Calculated properties

| Compound | Case | Functional | Remark | Mean high-frequency relative permittivity |
|---|---|---|---|---|
| Pca2₁ Hf0.5Zr0.5O2 with Sr on 3.12% and W on 3.12% of the cation sites | fully relaxed, single Hf15Zr15SrWO64 SQS | DFT (PBEsol) | not checked against measurements | 5.37 |
| O-deficient, Ho-doped monoclinic Hf0.5Zr0.5O2 (P21/c), 18.8% of cation sites holding Ho and 4.69% of O sites empty for charge neutrality | fully relaxed, single Hf13Zr13Ho6O61 SQS | r²SCAN+rVV10 | not checked against measurements | 4.53 |
| P21/c-phase Hf0.5Zr0.5O2 with 6.25% of cation sites Gd, 3.12% of cation sites Ge and 1.56% of O sites vacant to compensate charge | fully relaxed, single Zr15Hf14Gd2GeO63 SQS | DFT (PBEsol) | not checked against measurements | 5.03 |
| Pca2₁ ZrO2 with Ba on 6.25% and Nb on 12.5% of the cation sites | fully relaxed, single Zr26Nb4Ba2O64 SQS | DFT (PBEsol) | not checked against measurements | 5.72 |
| t-Hf0.25Zr0.75O2:La (P42/nmc) with 12.5% La on the cation sublattice and 3.12% charge-compensating V_O on the O sublattice | fully relaxed, single Zr21Hf7La4O62 SQS | DFT (LDA) | not checked against measurements; the tetragonal cell is distorted, and is tetragonal only on average | 5.36 |
| polar orthorhombic (Pca21) Hf0.5Zr0.5O2 with Sc on 3.12% of the cation sites and F on 1.56% of the anion sites | stress-free, one quasi-random Zr16Hf15ScO63F cell | r²SCAN+rVV10 | not checked against measurements | 4.86 |
| polar orthorhombic (Pca21) ZrO2 with Nd on 6.25% of the cation sites and compensating vacancies on 1.56% of the O sites | (111) layer biaxially strained by -2%, one Zr30Nd2O63 quasirandom cell, no configurational averaging | DFT (LDA) | not checked against measurements | 5.43 |
| polar orthorhombic (Pca21) HfO2 with Al on 9.38% of the cation sites and V on 9.38% of the cation sites | stress-free, one quasi-random Hf26Al3V3O64 cell | r²SCAN+rVV10 | not checked against measurements | 4.95 |
| polar orthorhombic (Pca21) Hf0.75Zr0.25O2 with Ga on 12.5% of the cation sites and compensating vacancies on 3.12% of the O sites | fully relaxed, single Hf21Zr7Ga4O62 SQS | hybrid DFT (HSE06) | not checked against measurements; the polar phase is strongly distorted | 4.34 |
| Pca2₁ HfO2 with Sr on 6.25% and W on 6.25% of the cation sites | fully relaxed, single Hf28Sr2W2O64 SQS | DFT (PBEsol) | not checked against measurements | 5.25 |
| Gd,F-codoped t-HfO2 (P42/nmc) with 12.5% Gd on the cation sublattice and 6.25% F on the anion sublattice | fully relaxed, single Hf28Gd4O60F4 SQS | r²SCAN+rVV10 | not checked against measurements; the tetragonal cell is distorted, and is tetragonal only on average | 4.56 |
| O-deficient, Ag-doped monoclinic Hf0.5Zr0.5O2 (P21/c), 6.25% of cation sites holding Ag and 4.69% of O sites empty for charge neutrality | fully relaxed, single Hf15Zr15Ag2O61 SQS | DFT (LDA) | not checked against measurements | 5.16 |
| HfO2 in the tetragonal P42/nmc phase with 6.25% strontium and 12.5% niobium substitution on the cation sublattice | fully relaxed, single Hf26Nb4Sr2O64 SQS | r²SCAN+rVV10 | not checked against measurements; the tetragonal cell is distorted, and is tetragonal only on average | 4.79 |
| t-HfO2:Li (P42/nmc) with 6.25% Li on the cation sublattice and 4.69% charge-compensating V_O on the O sublattice | fully relaxed, single Hf30Li2O61 SQS | DFT (r2SCAN) | not checked against measurements; the tetragonal cell is distorted, and is tetragonal only on average | 4.54 |
| O-deficient, Mg-doped monoclinic Hf0.25Zr0.75O2 (P21/c), 6.25% of cation sites holding Mg and 3.12% of O sites empty for charge neutrality | fully relaxed, single Zr23Hf7Mg2O62 SQS | DFT (PBEsol) | not checked against measurements | 5.05 |